At the scalar-relativistic ωB97M-V level, an isolated neutral La–Os atom pair (zero of energy at infinitely separated atoms, lowest electronic state obtained) (remark: not checked against measurements; lacks spin-orbit coupling, which matters here) shows a potential energy of interaction with the atoms 1.8 Å apart of -0.572 eV and a potential energy of interaction with the atoms 2 Å apart of -3.778 eV.

At the scalar-relativistic ωB97M-V level, the Li–Li pair (neutral atoms, isolated) (zero of energy at infinitely separated atoms, lowest electronic state obtained) (remark: not checked against measurements) shows a potential energy of interaction with the atoms 1.2 Å apart of 3.766 eV, a potential energy of interaction with the atoms 1.3 Å apart of 2.904 eV, a potential energy of interaction with the atoms 1.4 Å apart of 2.175 eV, a potential energy of interaction with the atoms 1.5 Å apart of 1.544 eV, a potential energy of interaction with the atoms 1.6 Å apart of 0.998 eV and a potential energy of interaction with the atoms 1.8 Å apart of 0.148 eV.

According to scalar-relativistic Hartree-Fock, an isolated neutral F–Ti atom pair (zero of energy at infinitely separated atoms, lowest electronic state obtained) (remark: not checked against measurements) has a potential energy of interaction with the atoms 0.4 Å apart of 887.3 eV, a potential energy of interaction with the atoms 0.45 Å apart of 651.4 eV, a potential energy of interaction with the atoms 0.5 Å apart of 474.2 eV, a potential energy of interaction with the atoms 0.6 Å apart of 251.6 eV, a potential energy of interaction with the atoms 0.7 Å apart of 139.5 eV and a potential energy of interaction with the atoms 0.8 Å apart of 81.48 eV.

According to scalar-relativistic MP2, an isolated neutral Y–Tc atom pair (zero of energy at infinitely separated atoms, lowest electronic state obtained) (remark: not checked against measurements; less sure, as one determinant describes the pair poorly) has a potential energy of interaction with the atoms 0.6 Å apart of 1370.7 eV and a potential energy of interaction with the atoms 2 Å apart of -2.781 eV.

At the scalar-relativistic PBE0 level, an isolated neutral C–I atom pair (zero of energy at infinitely separated atoms, lowest electronic state obtained) (remark: not checked against measurements) shows a potential energy of interaction with the atoms 1.8 Å apart of -2.524 eV and a potential energy of interaction with the atoms 2 Å apart of -3.107 eV.

At the scalar-relativistic PBE0 level, an isolated neutral N–Mo atom pair (zero of energy at infinitely separated atoms, lowest electronic state obtained) (remark: not checked against measurements) shows a potential energy of interaction with the atoms 1 Å apart of 31.18 eV, a potential energy of interaction with the atoms 1.1 Å apart of 14.77 eV, a potential energy of interaction with the atoms 1.2 Å apart of 5.257 eV, a potential energy of interaction with the atoms 1.3 Å apart of -0.215 eV, a potential energy of interaction with the atoms 1.4 Å apart of -3.204 eV and a potential energy of interaction with the atoms 1.5 Å apart of -4.612 eV.

At the scalar-relativistic CCSD(T) level, an isolated neutral F–Ir atom pair (zero of energy at infinitely separated atoms, lowest electronic state obtained) (remark: not checked against measurements; lacks spin-orbit coupling, which matters here) shows a potential energy of interaction with the atoms 1.4 Å apart of 2.339 eV, a potential energy of interaction with the atoms 1.5 Å apart of -0.924 eV and a potential energy of interaction with the atoms 1.6 Å apart of -2.593 eV.

According to scalar-relativistic r2SCAN, an isolated neutral Co–Os atom pair (zero of energy at infinitely separated atoms, lowest electronic state obtained) (remark: not checked against measurements; r2SCAN's free Co atom has a configuration that isn't the lowest in CCSD(T); lacks spin-orbit coupling, which matters here) has a potential energy of interaction with the atoms 1.6 Å apart of 2.744 eV, a potential energy of interaction with the atoms 1.8 Å apart of -1.579 eV and a potential energy of interaction with the atoms 2 Å apart of -2.794 eV.

According to scalar-relativistic Hartree-Fock, an isolated pair of neutral V and Nb atoms (lowest electronic state found, relative to the separate atoms) (remark: not checked against measurements) has a potential energy of interaction with the atoms 1.2 Å apart of 42.17 eV, a potential energy of interaction with the atoms 1.3 Å apart of 26.82 eV, a potential energy of interaction with the atoms 1.4 Å apart of 17.39 eV, a potential energy of interaction with the atoms 1.5 Å apart of 11.55 eV, a potential energy of interaction with the atoms 1.6 Å apart of 7.942 eV and a potential energy of interaction with the atoms 1.8 Å apart of 4.256 eV.

According to scalar-relativistic MP2, an isolated pair of neutral Nb and Ru atoms (lowest electronic state found, relative to the separate atoms) (remark: not checked against measurements; less sure, as one determinant describes the pair poorly) has a potential energy of interaction with the atoms 1.8 Å apart of -4.641 eV and a potential energy of interaction with the atoms 2 Å apart of -5.516 eV.

According to scalar-relativistic PBE0, an isolated pair of neutral Cl and Ar atoms (lowest electronic state found, relative to the separate atoms) (remark: not checked against measurements) has a potential energy of interaction with the atoms 0.45 Å apart of 983.5 eV, a potential energy of interaction with the atoms 0.5 Å apart of 741.6 eV, a potential energy of interaction with the atoms 0.6 Å apart of 454.8 eV, a potential energy of interaction with the atoms 0.7 Å apart of 300.4 eV, a potential energy of interaction with the atoms 0.8 Å apart of 203.3 eV and a potential energy of interaction with the atoms 0.9 Å apart of 133.2 eV.

At the scalar-relativistic Hartree-Fock level, an isolated neutral Li–Mg atom pair (zero of energy at infinitely separated atoms, lowest electronic state obtained) (remark: not checked against measurements) shows a potential energy of interaction with the atoms 2 Å apart of 1.731 eV, a potential energy of interaction with the atoms 2.2 Å apart of 0.995 eV, a potential energy of interaction with the atoms 2.4 Å apart of 0.522 eV and a potential energy of interaction with the atoms 2.6 Å apart of 0.245 eV.

According to scalar-relativistic Hartree-Fock, an isolated neutral Ga–Tc atom pair (zero of energy at infinitely separated atoms, lowest electronic state obtained) (remark: not checked against measurements) has a potential energy of interaction with the atoms 0.3 Å apart of 8443.8 eV, a potential energy of interaction with the atoms 0.35 Å apart of 5681.2 eV, a potential energy of interaction with the atoms 0.4 Å apart of 3929.7 eV, a potential energy of interaction with the atoms 0.45 Å apart of 2822.6 eV, a potential energy of interaction with the atoms 0.5 Å apart of 2081.1 eV and a potential energy of interaction with the atoms 0.6 Å apart of 1090.1 eV.

At the scalar-relativistic Hartree-Fock level, an isolated neutral Sb–Hf atom pair (zero of energy at infinitely separated atoms, lowest electronic state obtained) (remark: not checked against measurements; lacks spin-orbit coupling, which matters here) shows a potential energy of interaction with the atoms 1.1 Å apart of 189.0 eV, a potential energy of interaction with the atoms 1.2 Å apart of 126.2 eV, a potential energy of interaction with the atoms 1.3 Å apart of 85.05 eV, a potential energy of interaction with the atoms 1.4 Å apart of 57.89 eV, a potential energy of interaction with the atoms 1.5 Å apart of 39.94 eV and a potential energy of interaction with the atoms 1.6 Å apart of 27.55 eV.

At the scalar-relativistic r2SCAN level, the Mn–Mn pair (neutral atoms, isolated) (zero of energy at infinitely separated atoms, lowest electronic state obtained) (remark: not checked against measurements) shows a potential energy of interaction with the atoms 0.5 Å apart of 1074.1 eV, a potential energy of interaction with the atoms 0.6 Å apart of 536.5 eV, a potential energy of interaction with the atoms 0.7 Å apart of 284.7 eV, a potential energy of interaction with the atoms 0.8 Å apart of 160.0 eV, a potential energy of interaction with the atoms 0.9 Å apart of 92.01 eV and a potential energy of interaction with the atoms 1 Å apart of 52.59 eV.

According to scalar-relativistic PBE0, an isolated pair of neutral Na and Au atoms (lowest electronic state found, relative to the separate atoms) (remark: not checked against measurements) has a potential energy of interaction with the atoms 0.6 Å apart of 722.6 eV, a potential energy of interaction with the atoms 0.7 Å apart of 425.6 eV, a potential energy of interaction with the atoms 0.8 Å apart of 260.9 eV, a potential energy of interaction with the atoms 0.9 Å apart of 164.6 eV, a potential energy of interaction with the atoms 1 Å apart of 105.8 eV and a potential energy of interaction with the atoms 1.1 Å apart of 68.44 eV.

According to scalar-relativistic CCSD(T), an isolated neutral Sr–Tl atom pair (zero of energy at infinitely separated atoms, lowest electronic state obtained) (remark: not checked against measurements; lacks spin-orbit coupling, which matters here) has a potential energy of interaction with the atoms 1.8 Å apart of 14.80 eV, a potential energy of interaction with the atoms 2 Å apart of 7.714 eV, a potential energy of interaction with the atoms 2.2 Å apart of 3.969 eV, a potential energy of interaction with the atoms 2.4 Å apart of 1.985 eV, a potential energy of interaction with the atoms 2.6 Å apart of 0.980 eV and a potential energy of interaction with the atoms 2.8 Å apart of 0.346 eV.

According to scalar-relativistic CCSD(T), an isolated neutral Nb–Cd atom pair (zero of energy at infinitely separated atoms, lowest electronic state obtained) (remark: not checked against measurements; less sure, as one determinant describes the pair poorly) has a potential energy of interaction with the atoms 2.4 Å apart of 0.333 eV.

At the scalar-relativistic ωB97M-V level, an isolated neutral Sc–Fe atom pair (zero of energy at infinitely separated atoms, lowest electronic state obtained) (remark: not checked against measurements) shows a potential energy of interaction with the atoms 1.8 Å apart of 0.088 eV.

At the scalar-relativistic MP2 level, an isolated pair of neutral Rb and Nb atoms (lowest electronic state found, relative to the separate atoms) (remark: not checked against measurements) shows a potential energy of interaction with the atoms 1.5 Å apart of 26.61 eV, a potential energy of interaction with the atoms 1.6 Å apart of 17.74 eV, a potential energy of interaction with the atoms 1.8 Å apart of 7.836 eV and a potential energy of interaction with the atoms 2 Å apart of 3.427 eV.

According to scalar-relativistic MP2, an isolated neutral N–Mn atom pair (zero of energy at infinitely separated atoms, lowest electronic state obtained) (remark: not checked against measurements) has a potential energy of interaction with the atoms 0.9 Å apart of 29.64 eV, a potential energy of interaction with the atoms 1 Å apart of 15.22 eV, a potential energy of interaction with the atoms 1.3 Å apart of -0.533 eV and a potential energy of interaction with the atoms 1.4 Å apart of 0.045 eV.

At the scalar-relativistic r2SCAN level, an isolated pair of neutral Se and Pb atoms (lowest electronic state found, relative to the separate atoms) (remark: not checked against measurements) shows a potential energy of interaction with the atoms 0.8 Å apart of 629.0 eV, a potential energy of interaction with the atoms 0.9 Å apart of 386.5 eV and a potential energy of interaction with the atoms 1 Å apart of 240.4 eV.

At the scalar-relativistic PBE0 level, an isolated neutral Pd–Te atom pair (zero of energy at infinitely separated atoms, lowest electronic state obtained) (remark: not checked against measurements) shows a potential energy of interaction with the atoms 0.35 Å apart of 8999.4 eV, a potential energy of interaction with the atoms 0.4 Å apart of 6224.1 eV, a potential energy of interaction with the atoms 0.45 Å apart of 4507.5 eV, a potential energy of interaction with the atoms 0.5 Å apart of 3356.2 eV, a potential energy of interaction with the atoms 0.6 Å apart of 1909.2 eV and a potential energy of interaction with the atoms 0.7 Å apart of 1099.7 eV.

According to scalar-relativistic PBE0, an isolated neutral As–Y atom pair (zero of energy at infinitely separated atoms, lowest electronic state obtained) (remark: not checked against measurements) has a potential energy of interaction with the atoms 0.3 Å apart of 8217.4 eV, a potential energy of interaction with the atoms 0.35 Å apart of 5554.1 eV, a potential energy of interaction with the atoms 0.4 Å apart of 3846.2 eV, a potential energy of interaction with the atoms 0.45 Å apart of 2750.7 eV, a potential energy of interaction with the atoms 0.5 Å apart of 2038.0 eV and a potential energy of interaction with the atoms 0.6 Å apart of 1109.9 eV.